DFT results

We ran HISS on oxygen vacancy with incorporated fluorine near the interface of amorphous SiO2 on amorphous InGaZnO4, model 2 (z = 1.2 Å into amorphous InGaZnO4, with z = 0 at interface 1) (remark: one site in one model; the defect moves or rebonds away from this site; a nearby site is lower; a lower structure may be missing; not checked against measurements) and found that its binding energy of F relative to a free F atom (positive if bound), Fermi level at the VBM of amorphous InGaZnO4 is 1.82 eV and its E_b(F) at E_F = midgap of a-InGaZnO4 (vs. free F atom, E_b > 0 means bound) is 3.60 eV. When sigma-5 (210)[001] symmetric tilt grain boundary in fcc Ag with Te impurity (areal solute density 1/0.75 nm⁻²) is calculated with RPBE (remark: only its sign in r2SCAN was checked against measurements), the Δ(2γ_int) per solute atom in the Rice-Wang model, solute in the as-cleaved position (negative = embrittling) is -0.55 eV. We ran binary-encounter-Bethe (BEB) theory on Hartree-Fock orbitals with an ωB97M-V threshold on gaseous Ta(GeH3)Cl4 (name: tetrachloro(germyl)tantalum) (remark: not checked against measurements; Hartree-Fock's electronic state may differ from DFT's) and found that its total electron impact ionisation cross-section at 70 eV is 19.9 Å², its total electron impact ionisation cross-section at 100 eV is 19.1 Å², its total electron impact ionisation cross-section at 200 eV is 14.7 Å², its total electron impact ionisation cross-section at 500 eV is 8.46 Å² and its total electron impact ionisation cross-section at 1000 eV is 5.08 Å². When the surface reaction MoO2Cl2_ads → MoO2Cl_ads + Cl_ads on Mo(110) with 10.7 × 10¹⁴ cm⁻² of preadsorbed O (1.12 nm² of surface per periodic cell) is calculated with harmonic transition-state theory on optB88-vdW//rev-vdW-DF2 (remark: the same calculation in rev-vdW-DF2 missed its lab check on clean surfaces' barriers; the layer has a lower arrangement that the search missed; the barrier may be far too high, as the path may not begin at the reactant's lowest pose; the layer rearranges into a higher form than its reference, and a lower one may exist; no saddle was found on the path; may be too fast, as any rise to the separated fragments isn't counted), the log10 γ (reaction probability per gas-phase collision with the surface, no blocking by the layer, 300 °C) is 0.0. We ran r2SCAN+rVV10 on amorphous SiN:H containing 20 at.% hydrogen (modeled as Si44N62H26) (over 5 realizations of a 132-atom cell) (remark: the glass is a bond-switching model) and found that its computed median HOMO–LUMO gap at the Γ point, tail states included is 4.00 eV. When an O atom (bonded to 4 Zn; 3.40 Å from the defect) at interstitial H (charge -1; as H on metal; nearest metals Zn at 1.7 Å, In at 1.8 Å, In at 2.7 Å, Zn at 3.3 Å and In at 3.4 Å) in amorphous phase of In-Ga-Zn-O with 1:3:6 cation stoichiometry is calculated with HSE06 on r2SCAN geometries (remark: such values missed their lab check; a learned potential made the glass; usually not the lowest form at this charge), the C_Q(¹⁷O) is -1.89 MHz. We ran DD-RSH-CAM on Pd on the Sn site (PdSn) in tetragonal tin monoxide (remark: this charge state isn't settled) and found that its minimum Pd–O interatomic distance in charge state -2 is 2.40 Å and its Pd dopant offset from the lattice site at q = -2 is 1.52 Å. We ran transition-state theory on optB88-vdW//r2SCAN+rVV10 on the reaction [C2H5O]* + HfI4 → I* + [C2H5O]HfI3 at a full inhibitor layer of ethanol (bound by EtOH → C2H5O* + ½ H2; 5.7 per nm²) on bare Ru(0001) slab (1.57 nm² supercell, gas pressure 10 Pa) (remark: not checked against measurements; a lower path may exist; from a constrained structure, not a true saddle; the top may be a constrained point on the way into the layer; with estimated vibrations) and found that its decadic logarithm of the rate coefficient in s⁻¹ for reaction out of the adsorbed state at 250 °C is 1.8. We ran B2GP-PLYP-D3(BJ)//ωB97X-D3(BJ) on the HfCl⁻ + NH2 channel of dissociative attachment to HfCl(NH2) in the gas phase (remark: not checked against measurements; the spin-orbit correction may lower a closed shell slightly too much) and found that its thermodynamic threshold energy at 0 K is 4.24 eV. We ran scalar-relativistic ωB97M-V on an isolated pair of neutral Cr and Cu atoms (lowest electronic state found, classical scattering by the repulsive part of the potential, by centre-of-mass energy) (remark: not checked against measurements) and found that its momentum-transfer cross section at 100 eV is 3.25 Å², its momentum-transfer cross section at 300 eV is 1.97 Å², its momentum-transfer cross section at 1000 eV is 1.05 Å² and its momentum-transfer cross section at 3000 eV is 0.552 Å². When the gas-phase ion-pair formation e⁻ + Hf(NH2)3(NMe2) → Hf(NH2)3⁺ + NMe2⁻ + e⁻ is calculated with ωB97M-V//ωB97X-D3(BJ) (remark: not checked against measurements), the thermodynamic threshold energy at 0 K is 9.37 eV. We ran PBE0-D3(BJ)//ωB97X-D3(BJ) on the H⁺ + Pb + 2e⁻ channel in the electron ionization of gas-phase PbH (remark: not checked against measurements; an atom's spin-orbit lowering may be too small) and found that its thermodynamic threshold energy at 0 K is 15.54 eV. When a two-atom system of uncharged He and Br in free space (head-on impact, CM-frame energies, lowest electronic state obtained) is calculated with scalar-relativistic LDA (remark: not checked against measurements), the turning-point distance for a collision energy of 1000 eV is 0.2369 Å and the turning-point distance for a collision energy of 3000 eV is 0.1356 Å. When the band of the Si-H stretch of SiH bonded to Cl and two O (one mode per cell) at the reacting site after the step O-SiHCl2* + H2O → O-SiHCl(OH)* + HCl (earlier: SiHCl3 binds at O-H and loses Cl as HCl) on amorphous SiO2 slab bearing 4.1 OH per square nanometer of surface (cell covering 1.5 square nanometres) is calculated with rev-vdW-DF2 (remark: not checked against measurements; one small patch, and a learned potential made the glass; the product may have lower forms), the out-of-plane IR intensity per cell is 34 km/mol. When an individual V atom on the (0001) surface of Co is calculated with r2SCAN+rVV10 (remark: this method missed its lab check on barriers; functionals disagree on its spin), the ΔE_hop, easy direction is 0.114 eV. We ran r2SCAN+rVV10//rev-vdW-DF2 on dissociation of adsorbed Al(Me-amd)Cl2 into adsorbed AlCl2 and adsorbed Me-amd on the Al/Sc-terminated (111) surface of Al3Sc (Me-amd: N,N'-dimethylacetamidinate) (remark: the same calculation in rev-vdW-DF2 missed its lab check) and found that its TS energy vs. gas-phase reactant is -1.04 eV. We ran RPBE on rescaled PBEsol geometries on the (3 2 -1) free surface of molybdenum disilicide (C11b structure, unreconstructed, vicinal to (110), lowest-energy edge termination in PBEsol at midway chemical potentials, whose least coordinated atom is Si with 5 neighbours, stoichiometric) (remark: not checked against measurements) and found that its work function Φ is 4.18 eV. We ran ωB97M-V/SMD//B3LYP-D4 on the second intermediate in the aqueous cleavage of the Si-O bond of Si(OSiH3)2(CH3)-OSiH3 (a cluster model of a low-k organosilicate) by HF with H3PO4 (3 further explicit waters, etchant at 1 mol/L, its parts already together, associative path; at this point: adduct) and found that its Wiberg bond index of the Si–O bond to the leaving group is 0.29, its IAO atomic charge at the Si centre is 1.82 e, its IAO atomic charge on the departing O atom is -0.84 e and its Si-F WBO (newly formed bond) is 0.51. When the bimolecular surface reaction of Al(CH3)3 and RhCl3 adsorbates to Al(CH3)3Cl and RhCl2 adsorbates on the (111) face of rhodium is calculated with RPBE//rev-vdW-DF2 (remark: this method puts whole depositions too far uphill; a pose with a barely broken bond is lower), the surface reaction energy ΔE, each adsorbate in its own cell is 0.54 eV. We ran HSE06-D3(BJ)//r2SCAN+rVV10 on the reaction LiH* → Li vacancy + LiH(g) at a top Li atom (originally bonded to 5 F) on LiF(100) slab (simulation cell with a 1.18 nm² cross-section parallel to the surface) (remark: not checked against measurements) and found that its energy cost of releasing the etch product from the surface into the gas phase is 3.80 eV. When the band of the Si-H stretch of SiH bonded to Ge and two Si (one mode per cell) at the reacting site after the step H* + H* → H2(g) (at two bonded surface atoms (Si-H and Ge-H)) on hydrogen-terminated Si(110) surface (cell covering 1.3 square nanometres) is calculated with r2SCAN+rVV10 (remark: the product may have lower forms), the bond length averaged over the stretching bonds is 1.497 Å and the bond-parallel Cartesian force constant k_∥ between the two bonded atoms is 15.6 eV/Å². We ran rev-vdW-DF2 on gaseous Al(NMe3)H3 (from the crystal with space group R3m, 1 formula unit per primitive cell, hypothetical packing copied from the Ga analogue) and found that its electric dipole moment is 5.20 D, its lowest harmonic vibrational frequency is 150 cm-1 and its mean bond length ⟨d(Al–N)⟩ is 2.065 Å. We ran transition-state theory on HSE06-D3(BJ)//r2SCAN+rVV10 on the reaction Zr(NMe2)4 → Zr(NMe2)3* + NMe2* (Zr(NMe2)4 = tetrakis(dimethylamido)zirconium) at a full inhibitor layer of (dimethylamino)trimethylsilane (bound by SiMe3(NMe2) + H* → SiC3H9* + C2H7N; 3.0 per nm²), less one molecule per cell, on hydroxylated monoclinic ZrO2(-111), with 4.5 bridging OH per nm² (1.33 nm² cell, gas at 10 Pa) (remark: not checked against measurements; from a constrained structure, not a true saddle; other bonds change too; with estimated vibrations) and found that its decadic logarithm of the rate coefficient in s⁻¹ for reaction out of the adsorbed state at 250 °C is 2.7. When the etch step ClF3(g) → ClF (on 1 O) + 2 F (each on 1 Hf) (ClF3 breaking its Cl-F bond) on clean monoclinic HfO2(-111) surface (simulation cell with a 1.31 nm² cross-section parallel to the surface) is calculated with rev-vdW-DF2//r2SCAN+rVV10 (remark: not checked against measurements), the adsorption energy of the unreacted molecule (negative = exothermic) is -1.13 eV and the energy change from the separated reactants to the product is -3.45 eV. We ran r2SCAN+rVV10 on anatase TiO2 (112) (bulk I41/amd, free-standing slab, 6 cation layers) (H2O coverage of 3 per 29 Å² on each side) (remark: not checked against measurements) and found that its mean cation–anion bond length in cation layer 1 (numbered from the surface, average of the two faces) is 1.926 Å, its mean cation–anion bond length in cation layer 2 (numbered from the surface, average of the two faces) is 1.943 Å and its mean cation–anion bond length in cation layer 3 (numbered from the surface, average of the two faces) is 1.945 Å. We ran HSE06 on r2SCAN geometries on an O atom (bonded to 1 In and 2 Ga; 2.45 Å from the defect) at an O vacancy holding one H (charge -1; as H on metal; the missing O was bonded to 1 In, 2 Ga and 1 Zn; nearest metals Zn at 1.5 Å, Ga at 1.8 Å, Ga at 2.1 Å, Zn at 2.6 Å and In at 3.6 Å) in amorphous In-Ga-Zn oxide (In:Ga:Zn = 2:3:1) (remark: such values missed their lab check; a learned potential made the glass; metals trap two of the electrons, and in HSE06 such forms are almost never as stable as charge +1) and found that its C_Q(¹⁷O) is 6.60 MHz. We ran rev-vdW-DF2 on an adlayer of CH3 on Si/Ti-terminated C54-TiSi2(131) (axes a < b < c) (1.11 nm² cell) (remark: the surface itself rearranges) and found that its work function at a coverage of 10.0 per nm² is 3.95 eV, its mean atoms-in-molecules (Bader) net charge per adsorbate at 10.0 per square nanometre is -0.63 e, its work function at a coverage of 10.9 per nm² is 3.79 eV and its mean atoms-in-molecules (Bader) net charge per adsorbate at 10.9 per square nanometre is -0.64 e. We ran unimolecular rate theory on CCSD(T)//PBE0-D3(BJ) on gaseous Al(iPr-amd)(CH3)2 (10 Pa in 100 Pa of N2, iPr-amd: N,N'-diisopropylacetamidinate) (remark: the same calculation in ωB97M-V missed its lab check on main-group rates) and found that its common logarithm of the upper bound to the total one-step unimolecular thermal decomposition rate in s⁻¹ at 100 °C is -22.1, its common logarithm of the upper bound to the total one-step unimolecular thermal decomposition rate in s⁻¹ at 200 °C is -14.5, its common logarithm of the upper bound to the total one-step unimolecular thermal decomposition rate in s⁻¹ at 300 °C is -9.5, its common logarithm of the upper bound to the total one-step unimolecular thermal decomposition rate in s⁻¹ at 400 °C is -5.5 and its T at which k_uni,max = 0.01 s⁻¹ (upper bound, all one-step unimolecular decomposition channels) is 510 °C. When an N atom (bonded to 2 H and C, and to Al of the surface) of intact adsorbed MeNH2 on amorphous Al2O3 with 7.2 OH per nm² (coverage 0.90 per nm²) is calculated with PBEsol ΔSCF on r2SCAN+rVV10 geometries (remark: not checked against measurements; one small patch, and a learned potential made the glass; the surface is metastable, as it has a lower form), the core-level N 1s binding-energy shift (relative to N bonded to 2 H and C in gaseous MeNH2) is 1.02 eV. When the reaction SiCl* → Cl* + Si* on Ni/Si-terminated NiSi(010) (axes b < a < c) is calculated with RPBE//rev-vdW-DF2 (remark: not checked against measurements), the surface reaction energy ΔE, each adsorbate in its own cell is 0.17 eV. We ran r2SCAN on HSE06 geometries on Mg on the In site complexed with a vacancy on the In sublattice (MgIn–VIn) in cubic indium(III) oxide (charge -1, spin 1/2, on the In site with 6 O at a mean 2.18 Å and the In site with 6 O at a mean 2.19 Å, about C1 symmetry, nucleus: O with 1 O at 1.31 Å and 1 In at 2.47 Å, with the most spin) (remark: in a test radical the isotropic part was over 25% off the all-electron value) and found that its ¹⁷O A_iso is -73.5 MHz and its uniaxial hyperfine constant b of the oxygen-17 nucleus (A∥ = a + 2b) is -87.9 MHz. We ran RPBE on r2SCAN geometries on Mo diffusion via vacancies in hexagonal niobium nitride in P-6m2 (occupying the Nb lattice site, associated with a missing Nb atom) (remark: not checked against measurements; activation energies built on it missed their lab check) and found that its migration energy along [001] is 3.10 eV, its upper-bound activation energy for migration in three dimensions is 3.29 eV and its highest saddle-point energy for solute jumps, relative to the most stable solute–vacancy pair is 1.54 eV.